First-principles data

1. Si(OEt)4 adsorbed on Si0.5Ge0.5(100)-(2×1), with one Cl on each dimer atom, coverage 0.82 × 10¹⁴ cm⁻², molecular state: r²SCAN+rVV10 (remark: one random arrangement of the alloy) minimum nonbonded O(ads)···Cl(surf) distance 2.99 Å
2. Si(nPr)(OMe)3 adsorbed on Si(100)-(2×1), with one Cl on each dimer atom, coverage 0.42 per nm², intact: r²SCAN+rVV10 minimum nonbonded O(ads)···Cl(surf) distance 3.03 Å